DFT results

We ran r2SCAN molecular dynamics on the aluminum recoil atom in AlN (aluminum nitride) (space group P6$_3$mc) (wurtzite structure, bonded to 4 N, 192-atom cell at 0 K, kicked about 3° off [000-1], 69° from pointing at a bonded neighbour, on a line that passes 0.2 Å from the N atom 3.1 Å ahead, one trajectory after a recoil of 106 eV) and found that its primary knock-on atom (PKA) kinetic energy E$_k$ at a simulation time of 3.27 fs is 102.23 eV, its primary knock-on atom (PKA) kinetic energy E$_k$ at a simulation time of 4.93 fs is 97.56 eV, its primary knock-on atom (PKA) kinetic energy E$_k$ at a simulation time of 7.05 fs is 77.28 eV, its primary knock-on atom (PKA) kinetic energy E$_k$ at a simulation time of 10.8 fs is 8.65 eV, its primary knock-on atom (PKA) kinetic energy E$_k$ at a simulation time of 16.19 fs is 3.86 eV and its primary knock-on atom (PKA) kinetic energy E$_k$ at a simulation time of 23.91 fs is 2.65 eV.
When the gallium recoil atom in GaSb (gallium antimonide) (space group F$\bar{4}$3m) (bonded to 4 Sb, 144-atom cell at 0 K, kicked about 3° off [110], 38° from pointing at a bonded neighbour, on a line that passes 0.2 Å from the Ga atom 4.3 Å ahead, one trajectory after a recoil of 8.29 eV) is calculated with r2SCAN molecular dynamics, the primary knock-on atom (PKA) kinetic energy E$_k$ at a simulation time of 5.19 fs is 8.05 eV, the primary knock-on atom (PKA) kinetic energy E$_k$ at a simulation time of 7.57 fs is 7.78 eV, the primary knock-on atom (PKA) kinetic energy E$_k$ at a simulation time of 12.48 fs is 6.95 eV, the primary knock-on atom (PKA) kinetic energy E$_k$ at a simulation time of 17.72 fs is 5.80 eV, the primary knock-on atom (PKA) kinetic energy E$_k$ at a simulation time of 26.6 fs is 4.36 eV and the primary knock-on atom (PKA) kinetic energy E$_k$ at a simulation time of 39.79 fs is 4.11 eV.